DFT-PBEsol gives diffusion of Si-site Ge via Si vacancies in 3C-carborundum (F-43m, #216) (path: the lowest for long-range travel, charge -1) (remark: a change of spin could lower the barrier; a rival form or path lies close; not checked against measurements) a ΔP_min, lowest principal value of the transition-state elastic dipole tensor less the orientational average of the ground-state one (P > 0 for expansion) of -10.3 eV, a middle eigenvalue of ΔP = P_saddle − ⟨P_ground state⟩, with ⟨ ⟩ the average over orientations (positive for lattice expansion) of 0.9 eV and a largest principal value of the saddle-point elastic dipole tensor relative to the orientationally averaged ground-state dipole tensor (positive for lattice expansion) of 7.6 eV.

DFT-HSE06 gives O hopping between interstitial positions in ZnTe (zinc telluride) (path: the lowest for long-range travel, charge 0) (remark: not checked against measurements) a ΔP_min, lowest principal value of the transition-state elastic dipole tensor less the orientational average of the ground-state one (P > 0 for expansion) of -1.5 eV, a middle eigenvalue of ΔP = P_saddle − ⟨P_ground state⟩, with ⟨ ⟩ the average over orientations (positive for lattice expansion) of -1.1 eV and a largest principal value of the saddle-point elastic dipole tensor relative to the orientationally averaged ground-state dipole tensor (positive for lattice expansion) of 1.3 eV.

DFT-PBEsol predicts that Br hopping between interstitial positions in anatase (titanium(IV) oxide) (path: the lowest for long-range travel within one plane, charge -1) (remark: not checked against measurements) has a ΔP_min, lowest principal value of the transition-state elastic dipole tensor less the orientational average of the ground-state one (P > 0 for expansion) of -11.0 eV, a middle eigenvalue of ΔP = P_saddle − ⟨P_ground state⟩, with ⟨ ⟩ the average over orientations (positive for lattice expansion) of -3.9 eV and a largest principal value of the saddle-point elastic dipole tensor relative to the orientationally averaged ground-state dipole tensor (positive for lattice expansion) of 3.3 eV.

DFT-r2SCAN gives Na hopping between interstitial positions in ZnSe (zinc monoselenide) (path: the lowest for long-range travel, charge +1) (remark: not checked against measurements) a ΔP_min, lowest principal value of the transition-state elastic dipole tensor less the orientational average of the ground-state one (P > 0 for expansion) of -2.0 eV, a middle eigenvalue of ΔP = P_saddle − ⟨P_ground state⟩, with ⟨ ⟩ the average over orientations (positive for lattice expansion) of 4.9 eV and a largest principal value of the saddle-point elastic dipole tensor relative to the orientationally averaged ground-state dipole tensor (positive for lattice expansion) of 4.9 eV.

DFT-r2SCAN gives diffusion of B-site Y via B vacancies in zinc-blende boron nitride (path: the lowest for long-range travel, charge -3) (remark: not checked against measurements) a ΔP_min, lowest principal value of the transition-state elastic dipole tensor less the orientational average of the ground-state one (P > 0 for expansion) of -24.0 eV, a middle eigenvalue of ΔP = P_saddle − ⟨P_ground state⟩, with ⟨ ⟩ the average over orientations (positive for lattice expansion) of 5.0 eV and a largest principal value of the saddle-point elastic dipole tensor relative to the orientationally averaged ground-state dipole tensor (positive for lattice expansion) of 26.0 eV.

DFT-HSE06 gives V migration by the interstitial mechanism in α-quartz GeO2 (P3121) (path: the lowest for long-range travel along one line, charge +2) (remark: a rival form or path lies close; the supercell may bias an open shell's anisotropy; not checked against measurements) a ΔP_min, lowest principal value of the transition-state elastic dipole tensor less the orientational average of the ground-state one (P > 0 for expansion) of -1.4 eV, a middle eigenvalue of ΔP = P_saddle − ⟨P_ground state⟩, with ⟨ ⟩ the average over orientations (positive for lattice expansion) of -0.3 eV and a largest principal value of the saddle-point elastic dipole tensor relative to the orientationally averaged ground-state dipole tensor (positive for lattice expansion) of 3.3 eV.

RPBE predicts that diffusion of Ni-site Ga via Ni vacancies in Ni (nickel) (path: the lowest for long-range travel) (remark: this method missed its lab check) has a ΔP_min, lowest principal value of the transition-state elastic dipole tensor less the orientational average of the ground-state one (P > 0 for expansion) of -0.9 eV, a middle eigenvalue of ΔP = P_saddle − ⟨P_ground state⟩, with ⟨ ⟩ the average over orientations (positive for lattice expansion) of 0.0 eV and a largest principal value of the saddle-point elastic dipole tensor relative to the orientationally averaged ground-state dipole tensor (positive for lattice expansion) of 7.4 eV.

DFT-r2SCAN predicts that Fe migration by the interstitial mechanism in ZrSiO4 (I41/amd) (path: the lowest for long-range travel along one line, charge +3) (remark: the supercell may bias an open shell's anisotropy; not checked against measurements) has a ΔP_min, lowest principal value of the transition-state elastic dipole tensor less the orientational average of the ground-state one (P > 0 for expansion) of -1.7 eV, a middle eigenvalue of ΔP = P_saddle − ⟨P_ground state⟩, with ⟨ ⟩ the average over orientations (positive for lattice expansion) of 1.2 eV and a largest principal value of the saddle-point elastic dipole tensor relative to the orientationally averaged ground-state dipole tensor (positive for lattice expansion) of 3.5 eV.

DFT-HSE06 predicts that Be hopping between interstitial positions in InP (indium monophosphide) (path: the lowest for long-range travel, charge +2) (remark: a rival form or path lies close; the same calculation in r2SCAN missed its lab check) has a ΔP_min, lowest principal value of the transition-state elastic dipole tensor less the orientational average of the ground-state one (P > 0 for expansion) of -4.0 eV, a middle eigenvalue of ΔP = P_saddle − ⟨P_ground state⟩, with ⟨ ⟩ the average over orientations (positive for lattice expansion) of -3.1 eV and a largest principal value of the saddle-point elastic dipole tensor relative to the orientationally averaged ground-state dipole tensor (positive for lattice expansion) of 4.4 eV.

DFT-HSE06 gives Ru migration by the interstitial mechanism in cubic Y2O3 (Ia-3) (path: the lowest for long-range travel, charge +2) (remark: a change of spin could lower the barrier; the supercell may bias an open shell's anisotropy; not checked against measurements) a ΔP_min, lowest principal value of the transition-state elastic dipole tensor less the orientational average of the ground-state one (P > 0 for expansion) of -9.6 eV, a middle eigenvalue of ΔP = P_saddle − ⟨P_ground state⟩, with ⟨ ⟩ the average over orientations (positive for lattice expansion) of 3.3 eV and a largest principal value of the saddle-point elastic dipole tensor relative to the orientationally averaged ground-state dipole tensor (positive for lattice expansion) of 14.6 eV.